Calculated properties

Q: What does PBEsol on HSE06 geometries give for an N vacancy (charge +1; 1.4 Å into the amorphous Si3N4 from the interface at the N face (000-1) of Al0.25Ga0.75N; nearest its centre are Si at 1.7 Å, Si at 1.7 Å and N at 2.6 Å) in a stack of Al₀.₂₅Ga₀.₇₅N/Si₃N₄ heterostructure formed on the polar surfaces of Al₀.₂₅Ga₀.₇₅N (remark: atoms' shifts narrowly missed their lab check; one small model of the interface; atoms move off their sites)?
A: The initial-state Al 2p binding-energy shift caused by the defect (one atom 3.2 Å from the defect's centre) is 0.35 eV, the initial-state N 1s binding-energy shift caused by the defect (one atom 3.3 Å from the defect's centre) is 0.12 eV and the initial-state Si 2p binding-energy shift caused by the defect (one atom 3.3 Å from the defect's centre) is 0.16 eV.